Within r²SCAN, a CoPdGe2(100) slab (space group Pmn2_1) (6.8 Å film) (remark: doubtful: it includes the strain energy of another functional's geometry) is found to have a surface energy γ of 1.55 J/m2. Within PBEsol, an arsenic substitutional on silicon (site 3 of 3) in Ge3Si (space group P3m1) (1 in 9) (remark: doubtful) is found to have a total spin moment ms of the cell of 0.000 μB and a largest local magnetic moment (spin contribution) of 0.000 μB.